Calculated properties

LDA run on monoclinic Mg6Ga3Si2Ge [C2] finished: enthalpy of formation = -0.09 eV atom⁻¹
PBEsol run on triclinic Y3Zr3Sb2As4 [P-1] finished: enthalpy of formation = -1.21 eV atom⁻¹
WC run on rhombohedral CsRb2TlCl6 [R3] finished: enthalpy of formation = -1.75 eV atom⁻¹
r²SCAN run on HgSnZn2Te4 [I-4] finished: enthalpy of formation = -0.27 eV atom⁻¹
r2SCAN+rVV10 run on triclinic W2O2I5Br3 [P1] finished: enthalpy of formation = -1.02 eV atom⁻¹
r²SCAN run on triclinic Cu2TlAlSeS3 [P1] finished: enthalpy of formation = -0.61 eV atom⁻¹
PET-OMat-S (machine-learned potential) run on trigonal TaSi2C3 [P3m1] finished: enthalpy of formation = -0.02 eV atom⁻¹
TM run on hexagonal Ba2CuZnSn2 [P-6m2] (remark: doubtful: it includes the strain energy of another functional's geometry) finished: enthalpy of formation = -0.45 eV atom⁻¹
r²SCAN run on tetragonal Ti2Ge [P4/nmm] finished: enthalpy of formation = -0.65 eV atom⁻¹
optB88-vdW run on Lu2ScInO [P4/mmm] finished: enthalpy of formation = -1.49 eV atom⁻¹
LDA run on hexagonal ReTe2 [P63/mmc] finished: enthalpy of formation = 0.19 eV atom⁻¹
PET-MAD-S 1.6 (machine-learned potential) run on tetragonal Mo2IrRh [P4/mmm] finished: enthalpy of formation = -0.22 eV atom⁻¹